{"compound": "CH3C(C)OH adsorbed on the Rh(111) surface", "method": "RPBE//rev-vdW-DF2", "remark": "the same calculation in rev-vdW-DF2 missed its lab check", "E_form (ref. CH4(g), H2O(g), H2(g)) [eV]": 3.62}
{"compound": "F on O's site in amorphous In2O3", "system": "at an O site originally bonded to In at 2.09 Å, In at 2.14 Å, In at 2.21 Å, In at 2.27 Å", "method": "HSE06 (relaxed in HSE06)", "remark": "a learned potential made the glass; not checked against measurements; one site in one model", "ΔE for filling V_O with ½F2 (q = 0 → +1, EF = E_CBM, negative if favorable) [eV]": -4.73, "ΔE for filling V_O with ½F2 (q = +2 → +1, EF = E_CBM, negative if favorable) [eV]": -4.20}
{"compound": "gaseous VCl⁻", "system": "quartet, anion of: vanadium monochloride", "method": "ωB97X-D3(BJ)", "zero-point vibrational energy (ZPVE) [eV]": 0.019, "vibrational wavenumber in the harmonic approximation [1/cm]": 308}
{"compound": "gas-phase dissociation TaCl5(NMe3)⁻ → TaCl5⁻ + NMe3", "method": "ωB97M-V//ωB97X-D3(BJ)", "remark": "not checked against measurements", "energy change on dissociation at 0 K [eV]": 0.85}
{"compound": "cubic SrTiO3", "space_group": "Pm-3m", "system": "P on Ti's site", "method": "HSE06 + a hydrogenic model with r2SCAN's band mass", "remark": "the host's gap is unsure; this method missed its lab check", "(+/0) CTL above the VBM [eV]": 3.33, "(+/0) CTL below the CBM [eV]": 0.00}
{"compound": "gas-phase dissociative ionization e⁻ + nPrOH → CH2CH2OH⁺ (rearranged) + CH3 + 2 e⁻", "system": "parent molecule: 1-propanol", "method": "PBE0-D3(BJ)//ωB97X-D3(BJ)", "0 K thermochemical threshold energy [eV]": 10.10}
{"compound": "individual Mo adatom at the Au(111) B-step with triangular microfacets", "method": "transition-state theory on r2SCAN+rVV10", "remark": "this method missed its lab check on barriers; the adatom is metastable, as it's lower once it enters or rearranges the surface", "single-path rate of adatom descent at the step via the hopping mechanism at 25 °C [s⁻¹]": 270000, "single-path rate of adatom descent at the step via the hopping mechanism at 100 °C [s⁻¹]": 6.3e+06, "single-path rate of adatom descent at the step via the hopping mechanism at 250 °C [s⁻¹]": 2.3e+08, "single-path rate of adatom descent at the step via the hopping mechanism at 400 °C [s⁻¹]": 1.7e+09}
{"compound": "Si", "system": "substitutional Sb dopant paired with N at an interstitial site, charge +1, spin 1/2, about Cs symmetry, nucleus: Si with 4 Si at 2.33 to 2.36 Å, 3.72 Å from the atom with the most spin, mean of 2 alike", "method": "r2SCAN on HSE06 geometries", "remark": "sensitive to the k-mesh", "net unpaired spin inside the atomic Voronoi polyhedron [electrons]": 0.031}
{"compound": "aqueous cleavage of the B-N bond of B(OH)2-NHBH2 (a cluster model of boron nitride) by acid hydrolysis with H3O⁺", "system": "3 further explicit waters, etchant at 1 mol/L, associative path", "method": "DLPNO-CCSD(T)/CBS//B3LYP-D4 plus ωB97M-V/SMD solvation", "remark": "this method missed its lab check; probably too high, as the hydronium must stay beside the bond", "effective activation Gibbs energy at 25 °C (maximum rise above the lowest preceding minimum, reactants included) [kJ mol⁻¹]": 106.5, "decadic logarithm of the Eyring–Polanyi rate per bond in s⁻¹ at 25 °C with etchant at 1 mol dm⁻³": -5.9}
{"compound": "a-InGaZnO4 (cooling rate 270 K/ps)", "system": "10 O atoms (those within 4 Å of the defect) at an O vacancy holding one H (charge -1; as H on metal; the missing O was bonded to 2 In and 2 Zn; nearest metals Zn at 1.7 Å, Zn at 1.9 Å, In at 2.7 Å, In at 2.7 Å and Ga at 3.2 Å)", "method": "r²SCAN", "remark": "not checked against measurements; a learned potential made the glass; metals trap two of the electrons, and in HSE06 such forms are almost never as stable as charge +1; includes a lasting rearrangement of the glass; without the cell's charged background, about 0.2 eV higher per unit of positive charge", "average initial-state O 1s core-level binding energy shift relative to the same atoms in the defect-free structure [eV]": 0.21}
{"compound": "single Nb atom on freestanding pristine monolayer InSe", "system": "at the transition state for passing through", "method": "r2SCAN+rVV10", "remark": "the highest hop lies on one face, not in the crossing", "energy required to deform the sheet [eV]": 4.25}
{"compound": "opposite-side S divacancy in free-standing 1T-phase monolayer HfS2", "method": "r2SCAN+rVV10 + SOC", "remark": "a shallow level, mostly set by the cell's size; depends on the cell's size; such values missed their lab check", "(2+/+) CTL above the VBM [eV]": 0.97, "(2+/+) CTL below the CBM [eV]": 0.60, "ε(+2/+1) − E_vac [eV]": -5.68, "(+/0) CTL above the VBM [eV]": 1.34, "(+/0) CTL below the CBM [eV]": 0.23, "ε(+1/0) − E_vac [eV]": -5.30}
{"compound": "otherwise hydrogen-covered 4H-SiC(000-1)", "system": "reaction H(g) + CH3* → CH2* + H2(g) (abstraction by a radical) at a surface C atom, a neighbouring C bears H, 0.98 nm² cell", "method": "transition-state theory on HSE06-D3(BJ)//r2SCAN+rVV10", "remark": "r2SCAN+rVV10 missed its lab check on barriers", "log10 of the reaction rate per free site in s⁻¹ from the gas at 1 Torr and 1100 °C": 4.9, "log10 of the reaction rate per free site in s⁻¹ from the gas at 1 Torr and 1350 °C": 5.0, "log10 of the reaction rate per free site in s⁻¹ from the gas at 1 Torr and 1600 °C": 5.1}
{"compound": "isolated system of one neutral sodium atom and one neutral xenon atom", "system": "lowest electronic state found, classical scattering by the repulsive part of the potential, by centre-of-mass energy", "method": "scalar-relativistic PBE0", "remark": "not checked against measurements; the basis may hold a barely bound electron too tightly", "momentum-transport cross section for collisions at 3000 eV [Å²]": 0.525}
{"compound": "N-doped SiGe (F-43m, 6.25% of Si sites substituted, 1.5×10²¹ cm⁻³)", "system": "ordered alloy, periodic array of neutral dopants, at the undoped r2SCAN lattice, no spin-orbit coupling", "method": "LAK on r2SCAN geometries", "remark": "not checked against measurements", "conduction band velocity renormalization v/v_undoped at the nominal Fermi level for one electron per dopant (corrected for Brillouin-zone folding)": 0.86, "spectral weight retained by the unfolded CB at the energy that one electron per dopant would fill it to [%]": 66, "N character of the CB (at EF for 1 e⁻ per dopant) [%]": 9.0, "conduction-band character from the original atom on the dopant site before substitution, at the one-electron-per-dopant Fermi level [%]": 3.0}
{"compound": "a free-standing (110) film of 8 cation layers cut from monoclinic (P21/c) HfO2", "system": "in-plane lattice relaxed, with areas as cut, bare", "method": "HSE06 on r2SCAN+rVV10 geometries", "remark": "not checked against measurements; the k-mesh can miss a band edge", "ionisation energy (mean of both faces) [eV]": 6.85, "EA (average of both surfaces) [eV]": 1.56, "calculated bandgap (counting any surface states) [eV]": 5.3}
{"compound": "diffusion of the Ru vacancy along the Σ5 (310)[001] symmetric tilt grain boundary in CsCl-type RuAl", "method": "r²SCAN", "remark": "not checked against measurements", "segregation energy referenced to the identical defect in bulk RuAl (negative values favor segregation) [eV]": -0.90}
{"compound": "indium-vacancy–hydrogen complex near the interface of an amorphous HfO2 film on amorphous In2O3", "system": "3.0 Å into the amorphous In2O3 from interface 1", "method": "HSE", "remark": "one site in one model; this method missed its lab check", "Fermi-contact term A_iso for O-17, atom of highest spin density, q = +1 [MHz]": -50.5}
{"compound": "the transition state for diffusion of H into the Si-terminated tetragonal WSi2(112) surface", "system": "the most weakly bound atom of an adsorbed layer of 9.7 H atoms/nm² (8 per cell), with the others left on the surface, between its most stable site up to 2.15 Å deep and that 2.15 to 4.3 Å deep", "method": "rev-vdW-DF2", "lower transverse-mode frequency of hydrogen in the rigid-lattice approximation [1/cm]": 975, "higher frequency of the two H modes orthogonal to the reaction coordinate in a rigid host [1/cm]": 1753}
{"compound": "methylated a-SiO2 representing SiOCH, with surface densities of 2.8 nm⁻² for Si-CH3 and 1.4 nm⁻² for OH", "system": "reaction C-H* + RuO4 → C-(RuO4·H)*, 1.45 nm² cell, gas at 10 Pa", "method": "transition-state theory on ωB97M-V//r2SCAN+rVV10", "remark": "r2SCAN+rVV10 missed its lab check on sticking probabilities; a lower, reacted state exists; its electronic state is in doubt; one patch of a glass that a learned potential made; the slab may have a lower form", "common logarithm of the net per-site reaction rate in s⁻¹ at 150 °C, competition from other reactions ignored": -9.0, "common logarithm of the net per-site reaction rate in s⁻¹ at 250 °C, competition from other reactions ignored": -7.3, "common logarithm of the net per-site reaction rate in s⁻¹ at 350 °C, competition from other reactions ignored": -6.1, "common logarithm of the net per-site reaction rate in s⁻¹ at 450 °C, competition from other reactions ignored": -5.2}
{"compound": "fluorinated α-Al2O3(0001) with 15.3 F/nm²", "system": "ligand transfer F* + AlCl3 → Cl* + AlFCl2, which hands Cl to a top Al atom (originally bonded to 3 O and 3 F), 1.37 nm² cell", "method": "transition-state theory on rev-vdW-DF2//r2SCAN+rVV10", "remark": "r2SCAN+rVV10 missed its lab check on barriers; a surface atom is also pulled from its site; the products lie above the transition state", "log10 of the reaction rate per free site (s⁻¹) from the gas at 1 Torr and 150 °C": -13.3, "log10 of the reaction rate per free site (s⁻¹) from the gas at 1 Torr and 250 °C": -10.5, "log10 of the reaction rate per free site (s⁻¹) from the gas at 1 Torr and 350 °C": -8.5, "log10 of the rate constant (s⁻¹) from the adsorbed state at 150 °C": -5.0, "log10 of the rate constant (s⁻¹) from the adsorbed state at 250 °C": -1.7, "log10 of the rate constant (s⁻¹) from the adsorbed state at 350 °C": 0.6}
{"compound": "clean (10-10)-oriented GaN surface", "system": "surface Ga atom (bonded to 3 N, and to Br of the adsorbate; 0.1 Å above the adsorbate-free surface's top heavy atom) beside reacted HBr (split into Br (on Ga) and H (on N)), coverage 1.01 per nm²", "method": "r2SCAN on r2SCAN+rVV10 geometries", "remark": "other products may be lower", "ground-state Bader charge of Ga [e]": 1.57, "net Bader charge of the core-ionized gallium atom, core-hole charge included [e]": 1.86}
{"compound": "wurtzite-structure AlN with 8.33% of its cation sites occupied by Y", "system": "(0001) film at +2% biaxial strain, one quasi-random Al44Y4N48 cell", "method": "r2SCAN+rVV10", "mean Z* of Al normal to the c axis [e]": 2.56, "mean Z*zz of Al (z ∥ c) [e]": 2.73, "mean Z* of Y normal to the c axis [e]": 3.16, "mean Z*zz of Y (z ∥ c) [e]": 3.42, "mean Z* of N normal to the c axis [e]": -2.61, "mean Z*zz of N (z ∥ c) [e]": -2.79}
{"compound": "amorphous GaZnO_x (Ga/Zn = 5/1)", "system": "O atom (of a hydroxyl; neighbours Ga at 1.96 Å (which has 5 O), Ga at 2.02 Å (5 O), Ga at 2.30 Å (5 O); H at 0.974 Å; 0.97 Å from the defect) at interstitial H (charge -1; as a hydroxyl; nearest metals Ga at 2.5 Å, Ga at 2.6 Å, Ga at 2.6 Å, Ga at 2.7 Å and Ga at 2.8 Å)", "method": "HSE06 ΔSCF on r2SCAN geometries", "remark": "a learned potential made the glass; metals trap two of the electrons, and in HSE06 such forms are almost never as stable as charge +1; without the cell's charged background, about 0.2 eV higher per unit of positive charge", "ΔBE(O 1s) relative to the O mean in the defect-free film [eV]": 1.72}
{"compound": "HfZrO4", "space_group": "Pc", "system": "Ga on Hf's site, net spin 2 μB at charge +1 and 1 μB at charge 0, in a metastable form at charge +1", "method": "r²SCAN", "remark": "the same atoms are lower as another defect; one charge would lose its carrier to a band; the host also self-traps holes; such energies were too low in their lab check", "vertical hole photoionization energy of the defect in charge state +1 [eV]": 0.61}
{"compound": "reaction PH2(NCO)(g) → PH(NCO)(g) + H(g)", "method": "ωB97M-V//ωB97X-D3(BJ)", "remark": "not checked against measurements", "0 K bond dissociation energy [eV]": 3.24}
{"compound": "beta-Si3N4", "space_group": "P63/m, #176", "system": "native Si interstitial, charge +3, Cs symmetry, local vibrational mode: the highest of 2 found about its light atoms, mostly of atoms other than the defect's Si, in a phonon gap", "method": "HSE06 at r2SCAN's lattice", "remark": "its lab check passed, but had no case like this; further local modes may be missing; may lie within the host's longitudinal optical band", "mode frequency (harmonic) [1/cm]": 784}
{"compound": "substitutional W at a lattice site 0.8 Å below the stepped Ru(10-15) surface", "method": "rev-vdW-DF2", "W height above the topmost atoms of the clean surface [Å]": -0.74, "distance of W from the ideal lattice position [Å]": 0.02, "shortest W–Ru distance [Å]": 2.58, "net Bader charge of W [e]": 0.73, "maximum host-atom displacement Δr_max [Å]": 0.03}
{"compound": "Mo(CH2CHCH2)Cp(CO)2 adsorbed on Mo(110) precovered with 1.7 (Cp) per nm²", "system": "1.75 nm² cell", "method": "RPBE//rev-vdW-DF2", "remark": "the same calculation in rev-vdW-DF2 missed its lab check on clean surfaces; an adsorbed state may be short-lived", "ΔE_ads (negative for stable adsorption) [eV]": -1.71}
{"compound": "ZrSi2", "space_group": "Cmcm", "system": "W on Si's site, the 4c Si site whose nearest neighbor is Si at 2.60 Å", "method": "GGA-PBEsol", "remark": "not checked against measurements", "E_f − E_f,min for W sites, Zr-rich limit bounded by zero native defect formation energy [eV]": 0.51, "E_f − E_f,min for W sites, Si-rich limit bounded by zero native defect formation energy [eV]": 4.64, "formation energy above that of the most favorable W site, for chemical potentials at the middle of their allowed range [eV]": 1.91}
{"compound": "RP-phase Ba2TiO4", "system": "(001) film at -2% biaxial strain, space group I4/mmm, the ideal Ruddlesden-Popper cell's axes a ≤ b, single domain at 0 K and fixed strain", "method": "r2SCAN+rVV10 with PBEsol's Born charges and ε∞", "remark": "this method missed its lab check", "average static dielectric constant": 69.2, "out-of-plane static κ": 21.8, "εa(0)": 92.9, "static κ along the b axis": 92.9, "static relative permittivity along the c axis": 21.8}
{"compound": "amorphous InGaO_x (In/Ga = 1/5)", "system": "O atom (bonded to 1 In and 2 Ga; 2.65 Å from the defect) at an O vacancy holding one H (charge -1; as H on metal; the missing O was bonded to 1 In and 3 Ga; nearest metals Ga at 1.5 Å, Ga at 2.1 Å, Ga at 2.1 Å, In at 2.3 Å and In at 3.5 Å)", "method": "r²SCAN", "remark": "not checked against measurements; a learned potential made the glass; metals trap two of the electrons, and in HSE06 such forms are almost never as stable as charge +1; without the cell's charged background, about 0.2 eV higher per unit of positive charge; with the core hole its sign may differ", "O 1s XPS binding energy shift (initial-state approximation) referenced to the mean of all O sites in the defect-free film [eV]": -0.09, "initial-state O 1s core-level binding energy shift relative to the same atom in the defect-free structure [eV]": -0.07}